Computed values

free pair of neutral krypton and osmium atoms, best candidate found for the electronic ground state | scalar-relativistic r2SCAN | energy spacing of the two most stable electronic configurations identified at an interatomic distance of 2.6 Å: 0.19 eV | energy spacing of the two most stable electronic configurations identified at an interatomic distance of 2.8 Å: 0.19 eV | energy spacing of the two most stable electronic configurations identified at an interatomic distance of 3 Å: 0.19 eV | energy spacing of the two most stable electronic configurations identified at an interatomic distance of 3.25 Å: 0.13 eV
zinc-blende indium phosphide, substitutional Mn on the In site (Mn(In)) | r2SCAN+rVV10 with HSE06 band edges (remark: a further charge may be stable; this method missed its lab check) | highest stable charge state: 0.00 e | lowest thermodynamically stable charge state: -1 e
V_O near the a-HfO2/a-Al2O3 interface, 1.7 Å from interface 2 in a-HfO2, coordinated by 1 Al and 2 Hf, EF at the a-HfO2 VBM, chemical potential referenced to O2 molecules | HISS (remark: one site in one model; includes a wider rearrangement of the stack; not converged with the cell's size; a lower structure may be missing; not checked against measurements) | formation energy, charge state +2: -3.35 eV
cleavage of the YH(NH2)–H bond in gas-phase YH2(NH2) | CCSD(T)//ωB97X-D3(BJ) (remark: not checked against measurements) | bond dissociation energy at 0 K: 3.08 eV
amorphous In-Zn-O with In:Zn = 1:1, O atom (neighbours Zn at 1.90 Å (which has 4 O), In at 2.10 Å (5 O), In at 2.12 Å (6 O); 2.37 Å from the defect) at interstitial H (charge -1; as H on metal; nearest metals In at 1.8 Å, In at 2.0 Å, In at 2.9 Å, In at 2.9 Å and In at 3.0 Å) | HSE06 ΔSCF on r2SCAN geometries (remark: not checked against measurements; a learned potential made the glass; usually not the lowest form at this charge; without the cell's charged background, about 0.2 eV higher per unit of positive charge) | XPS chemical shift ΔEb of the O 1s level relative to its mean in the defect-free film: -0.64 eV
fcc Ir(111) with one adsorbed Ir atom per cell, slab cell with in-plane area A = 102 Å^2 | LAK + Boltzmann transport (remark: the same calculation in r2SCAN missed its lab check) | diffuse scattering fraction 1 - p (0 for specular scattering): 0.726 | Δρ·d per surface, thick-film limit: 4.29 μΩ cm nm | diffuse electron scattering cross section per defect: 25.4 Å² | defect contribution to resistivity times film thickness, relative to the clean surface and normalized to 1 defect/nm²: 1.50 μΩ cm nm
V_O near the a-SiO2/a-InGaZnO4 interface, distance to interface 1 = 6.4 Å, in a-InGaZnO4, nearest neighbors 1 × Ga, 1 × In, 1 × Zn | r2SCAN meta-GGA (remark: one site in one model; shallow levels aren't counted; a nearby site is lower; a lower state of another sort isn't counted; a lower structure may be missing) | equilibrium charge state over the entire bandgap of amorphous InGaZnO4: 2 e
NiAl(110) (clean surface), surface Al atom (bonded to 6 Ni and 2 Al, and to 2 F of the adsorbate; 0.5 Å above the adsorbate-free surface's top heavy atom) beside reacted WF6 (split into F5W (on Al and Ni) and F (on Al)), adsorbed at a surface density of 1.08 × 10¹⁴ per cm² | r2SCAN on r2SCAN+rVV10 geometries (remark: other products may be lower) | ground-state partial charge on Al from Bader analysis: 1.98 e | q_Bader(Al) with the core hole (hole charge included): 1.01 e
ferroelectric orthorhombic hafnium oxide, K at an interstitial site (K(i)) | HSE06 hybrid DFT (remark: the carriers may be the host's own; a lower state may be missing; a further charge may be stable; this method missed its lab check) | highest stable charge state: 1 e | lowest thermodynamically stable charge state: 0.00 e
non-crystalline In–Ga–Zn oxide with [In]:[Ga]:[Zn] = 1:1:2, Zn atom (bonded to 4 O; 3.13 Å from the defect) at an O vacancy (charge +2; the missing O was bonded to 1 In, 1 Ga and 2 Zn; nearest metals Zn at 1.7 Å, In at 2.3 Å, Ga at 2.5 Å, Zn at 3.1 Å and Zn at 3.3 Å) | HSE06 on r2SCAN geometries (remark: such values missed their lab check; a learned potential made the glass; includes a lasting rearrangement of the glass) | ⁶⁷Zn quadrupole coupling C_Q (eQV_zz/h): -10.7 MHz
reaction Ru(cyclo[C(CHCH3)CHCHCHCH])(EtCp)* → Ru(EtCp)* + cyclo[C(CHCH3)CHCHCHCH]* on Ru(10-11) | rev-vdW-DF2 (remark: this method puts whole depositions too far uphill) | ΔE_rxn (species adsorbed separately): -0.68 eV
the aqueous equilibrium [WO2F4]²⁻ + HF ⇌ [WOF5(OH)]²⁻ | ωB97M-V/SMD//B3LYP-D4 with no outer waters (remark: not checked against measurements, and ωB97M-V/SMD's mean absolute error on binding constants is 8.1 log units) | log10 equilibrium constant (25 °C): -6.3 | standard free energy of reaction (ΔG°_r, 25 °C): 35.9 kJ mol⁻¹